Computed values

r²SCAN+rVV10 on r²SCAN geometries predicts that the recoil ejection of SiBr from the surface of H-terminated Si(111) (initially one H per surface Si) with 7.8 H atoms per nm² replaced by Br (entire SiBr fragment knocked perpendicularly away from the surface, initially held by 3 Si–Si bonds with its Si atom 2.23 Å lower than the highest atom, lateral cell area 1.15 nm², 0 K) (remark: the same calculation in r2SCAN missed its lab check on differences between elements' cohesive energies) has a rigid separation energy of neutral SiBr from the surface (no atoms relaxed) of 6.40 eV.

PBEsol on r²SCAN geometries gives the recoil ejection of HfS from the surface of initially clean monoclinic HfO2(-111) with 5.3 S per nm² substituted for O (kick along the outward surface normal applied to HfS as a unit, bridging ligands included, 3 Hf-O, 2 Hf-S and 1 S-Hf surface bonds, Hf 1.44 Å beneath the topmost atom, 1.31 nm² supercell, T = 0 K) (remark: not checked against measurements) a rigid separation energy of neutral HfS from the surface (no atoms relaxed) of 14.64 eV.